First-principles data

cubic Mo6GaBi (Pm-3)
functional: DFT (PBE)
formation enthalpy: 0.2 eV per atom

tetragonal ScInN2 (P4/mmm)
functional: LAK
formation enthalpy: -1.0 eV per atom

hexagonal Ta3SnO6 (P63/mcm)
functional: DFT (PBEsol)
formation enthalpy: -2.3 eV per atom

orthorhombic TaNbCN (Pmm2)
functional: r2SCAN meta-GGA
formation enthalpy: -0.8 eV per atom